OH-terminated α-cristobalite SiO2(101), 4.9 single SiOH/nm², reaction O-Mo(NMe2)3* → O-MoH(NMe2)2* + MeN=CH2 (β-hydride elimination; following O-H* + Mo(NMe2)4 → O-Mo(NMe2)3* + HNMe2; the grafted Mo is bonded to one O of the surface), surface supercell of 1.63 nm² by transition-state theory on RPBE//r²SCAN+rVV10 (remark: not checked against measurements; the products lie above the transition state) -> lg(k/s⁻¹) at 100 °C 0.4, lg(k/s⁻¹) at 200 °C 2.9, lg(k/s⁻¹) at 300 °C 4.6, lg(k/s⁻¹) at 400 °C 5.8
otherwise unpassivated Si(001)-(2×1), reaction H* + H* → H2(g) (recombinative desorption) at the two atoms of one dimer (Ge-H and Ge-H), surface supercell of 2.36 nm² by transition-state theory on r²SCAN+rVV10 (remark: this method missed its lab check on barriers; a higher saddle may lie on the way; other bonds change too; the surface rearranged as it relaxed) -> lg(k/s⁻¹) at 400 °C -0.9, lg(k/s⁻¹) at 600 °C 2.4, lg(k/s⁻¹) at 800 °C 4.5, lg(k/s⁻¹) at 1000 °C 6.0
otherwise H-passivated Si(110) surface, reaction SiH2CH3* → SiH* + CH4(g) (elimination from an adsorbed fragment; the group's CH3 leaves with one of its own H atoms) at two bonded surface atoms (Si-SiH2CH3 and Si-H), surface supercell of 1.25 nm² by transition-state theory on rev-vdW-DF2//r²SCAN+rVV10 (remark: not checked against measurements) -> decadic logarithm of the kinetic constant in 1/s from the starting configuration of the reaction path at 400 °C -5.4, decadic logarithm of the kinetic constant in 1/s from the starting configuration of the reaction path at 600 °C -1.0, decadic logarithm of the kinetic constant in 1/s from the starting configuration of the reaction path at 800 °C 1.7, decadic logarithm of the kinetic constant in 1/s from the starting configuration of the reaction path at 1000 °C 3.6
otherwise H-covered Ge(001)-2×1 at ε∥ = +1.5%, reaction Cl* + H* → HCl(g) (recombinative desorption) with one atom from each of two neighbouring top atoms that aren't dimerised (GeH-Cl and GeH-H), surface supercell of 2.64 nm² by transition-state theory on r²SCAN+rVV10 (remark: this method missed its lab check on barriers; a lower path may exist) -> lg(k/s⁻¹) at 300 °C -3.2, lg(k/s⁻¹) at 400 °C -0.8, lg(k/s⁻¹) at 500 °C 1.0